First-principles data

[r2SCAN] Nb3C2 (space group Fddd): density = 7.66 g cm⁻³, energy relative to competing phases = 21 meV per atom, cohesive energy Ec = 7.54 eV atom⁻¹, N(EF) = 0.54 per eV per atom